DFT results

- SiClN(CH3)2* → N(CH3)2* + SiCl* on Si-terminated NbSi2(10-12): rev-vdW-DF2 (remark: not checked against measurements) ΔEr (each adsorbed species calculated separately) -0.35 eV
- Ca + Cr system (two neutral atoms in free space), lowest electronic state found, head-on collision, vs. center-of-mass energy: scalar-relativistic CCSD(T) (remark: not checked against measurements) closest-approach distance at 1000 eV 0.4895 Å, closest-approach distance at 3000 eV 0.3275 Å
- amorphous In-Ga-Zn oxide (In:Ga:Zn = 1:4:1), O atom (neighbours Ga at 1.87 Å (which has 4 O), Zn at 2.18 Å (4 O), Ga at 2.23 Å (4 O), In at 2.25 Å (6 O); 2.93 Å from the defect) at an O vacancy (charge +1; the missing O was bonded to 1 Ga and 2 Zn; nearest metals Zn at 1.6 Å, Ga at 2.0 Å, Zn at 2.2 Å, Ga at 3.2 Å and In at 3.6 Å): DFT (r2SCAN) (remark: not checked against measurements; a learned potential made the glass; this form is never the stable one in HSE06) ¹⁷O isotropic hyperfine coupling constant -31.7 MHz, smallest-magnitude principal value of the ¹⁷O hyperfine tensor -20.7 MHz, oxygen-17 principal hyperfine parameter A of intermediate magnitude -20.7 MHz, ¹⁷O hyperfine tensor eigenvalue of greatest magnitude -53.8 MHz
- InGaZnO4 in P2/m, Mg on Zn's site next to interstitial O, Ga and Zn ordered in rows, charge +1, spin 1/2, about Cs symmetry, nucleus: O with 1 O at 1.33 Å, 1 Mg at 2.12 Å and 1 In at 2.23 Å, part of the defect and with the most spin, mean of 2 alike: hybrid DFT (HSE06) (remark: the sign means little, as η is near 1) oxygen-17 quadrupole coupling constant (QCC) 14.2 MHz, ηQ 0.96
- AlMe3 adsorbed on amorphous SiO2 with 4.1 F per nm², coverage 0.69 per nm², reacted: split into AlC2H6 (on F and O) and CH3 (on Si), 1 Al-C bond opened: r2SCAN+rVV10 (remark: not checked against measurements; one small patch, and a learned potential made the glass; counts from the monomer, though the vapour can be largely dimers; the surface is metastable, as it has a lower form; other products may be lower) E_ads for reactive adsorption from the gas phase (negative if exothermic) -2.20 eV
- Pca2₁ Hf0.5Zr0.5O2 with 12.5% Ga on cation sites, compensated by vacancies on 3.12% of O sites, mechanically free, single Hf14Zr14Ga4O62 SQS, monodomain, long axis as 1, polarization as 3, sign of P taken from the fluorite reference: DFT (PBEsol) (remark: not checked against measurements) elastic tensor component C11 305 GPa, elastic tensor component C22 347 GPa, elastic tensor component C33 353 GPa, elastic tensor component C23 121 GPa, elastic tensor component C13 94 GPa, elastic tensor component C12 120 GPa
- rhombohedral PZT 50/50 in R3m, Cu_Pb, site 3a, first coordination shell 9 × O, average site–O distance 2.77 Å: r2SCAN with HSE06 band edges (remark: a charge may not be stable; less sure for a partly filled d or f shell; a lower state may be missing; the carriers may be the host's own; the host's gap is unsure; this method missed its lab check) E(3-/-) - E_VBM 3.69 eV, E_CBM - E(3-/-) 0.19 eV
- diamond cubic Si in Fd-3m, Zn on Si's site next to a vacancy of Si, in its lowest form at each charge: DFT (r2SCAN) lowest principal value of the defect elastic dipole, q = -1, Fermi energy at the valence-band maximum (expansion positive) -24.0 eV, middle eigenvalue of the elastic dipole tensor, charge state -1, EF at the valence band maximum (positive for lattice expansion) -13.4 eV, highest principal component of the elastic dipole tensor, P_max (charge state -1, Fermi level at the valence band maximum, positive for expansion of the host) -6.4 eV